Simulation summary

With the study of a defect (r²SCAN+rVV10, along one configuration coordinate), we obtain for Si incorporated on the As sublattice in MgIn2SnAs4 (space group I-42m, no. 121) a defect emission linewidth (FWHM) at T = 300 K of 0.14 eV.
With r²SCAN, we obtain for Ga2SiO4 (space group P63) (no spin) a calculated density of 3.70 g/cm3 and a cohesive energy per atom of 5.20 eV per atom.
With r²SCAN, we obtain for Ge in dilute solid solution in Ga2Ti5N3 (space group R-3m, no. 166) an enthalpy of solution of Ge of -0.77 eV, a solution enthalpy ΔH_sol of Ge at the solid solubility limit of 0.08 eV and a Ge-induced volume change per dopant atom of -1.6 Å³.
With HSE06, we obtain for Ta2P4O15 (space group P21) a computed Eg^dir of 5.85 eV.
With HSE06, we obtain for rubidium cadmium bromide (space group Pnma, no. 62) a computed Eg of 4.1 eV.
With r²SCAN, we obtain for the (011) surface plane of Ni3Ir2 (space group C2/m, no. 12) an E_surf of 2.6 J/m^2.
Calculations on the (001) surface plane of InAl7N8 (space group Cm, no. 8) with r²SCAN (remark: from the mean of two faces 0.7 eV apart) yield an EA (semi-local DFT) of 2.10 eV and an ionization potential (semilocal DFT) of 5.91 eV.
Calculations on cadmium telluromolybdate (space group P-421m, no. 113) with r²SCAN+rVV10 yield a G-modulus of 26 GPa and an E-modulus of 70 GPa.
With r²SCAN, we obtain for a neutral N vacancy in Na2SiN2 (space group Ibam) (N-rich) a formation enthalpy of 4.4 eV.
With r²SCAN, we obtain for defect chalcopyrite zinc thiogallate a hydrogenic donor ionization energy ED of 50.2 meV, a donor Bohr radius of 16.7 Å and an ε_static (point-charge screening) of 8.6.
Calculations on YSc15Ge32 (space group Cm, no. 8) with r²SCAN yield a compression modulus of 85 GPa.
Calculations on strontianite (strontium carbonate) (space group Pnma, no. 62) with HSE06 yield a ΔHf of -2.4 eV per atom. Experiment gives SrCO3 (Pnma) a formation enthalpy of -291.9 kcal/mol, or -2.532 eV/atom (strontianite, 298 K).
With HSE06, we obtain for Ba7GeTa32O88 (space group P312) a computed Eg^SOC of 4.12 eV.
With r²SCAN+rVV10, we obtain for ScIr2Sn2 (space group Pmmn, no. 59) a ΔHf of -0.7 eV per atom.
Calculations on Cu2CdGeTeSe3 (space group Cm) with r²SCAN+rVV10 yield a compression modulus of 63 GPa.
With r²SCAN, we obtain for the (001) surface plane of ZrVN (space group P4/nmm, no. 129) (remark: on (001), next to N and Zr) a kinetic barrier to dissociative adsorption of H2 gas with the r2SCAN meta-GGA of 0.629 eV, a dissociation barrier of adsorbed H2 (r2SCAN) of 0.75 eV, a DFT-r2SCAN transition-state energy for bond cleavage in H2 of 0.63 eV and an EFS(H2 dissociation, adjacent fragments, r²SCAN) of 0.58 eV.
Calculations on HfNb4C4 (space group I4/m, no. 87) with r²SCAN yield a mean atomic volume of 13 Å³/atom.
With RPBE, we obtain for the (110) surface plane of Co3Ga (space group Fm-3m, no. 225) (slab: large) a DFT-RPBE adsorption energy E_ads of H of -0.50 eV, a DFT-RPBE adsorption energy E_ads of Cl of -1.10 eV and a RPBE adsorption energy difference E_ads(H) − E_ads(Cl) of 0.60 eV.
With the study of adsorption in HSE06 (starting from r²SCAN's structures), we obtain for the (001) surface plane of TaNbO4 (space group C2/m, no. 12) an energy of adsorption of OH from the Heyd–Scuseria–Ernzerhof (HSE06) functional of -0.94 eV.
Calculations on Ga2SiS (space group I-42d, no. 122) with an optimally tuned hybrid (PBE-based) yield an optimally tuned short-range exact-exchange fraction of 23.7 % and a second central moment of the Wannier function used in the tuning procedure of 2.48 Å².
Calculations on B2 YAl with PBEsol yield a G-modulus of 38 GPa and an E-modulus of 97 GPa.
Calculations on GaTi8N4 (space group I4/m, no. 87) with LDA yield a computed Eg of 0.0 eV.
With r²SCAN, we obtain for Mn3Co8Si5 (space group Pm-3m, no. 221) a G-modulus of 128 GPa and an E-modulus of 326 GPa.
With HSE06, we obtain for gallium monoxide (space group P63/mmc, no. 194) (nonmagnetic calculation) a mean atomic volume of 14 Å³/atom.